First-principles data

orthorhombic HgAg₂SI₂ (space group Cmc2₁); PBEsol+D3(BJ) (remark: doubtful: it includes the strain energy of another functional's geometry); E_f: -0.33 eV/atom